DFT results

Crystal  Symmetry  Theory  Net magnetic moment [μB per atom]
hexagonal K$_3$Tl$_3$Cr$_2$Se$_6$  #189  GGA-PBE  0.0
Ra2TiTcO6  Amm2  r²SCAN+rVV10  0.0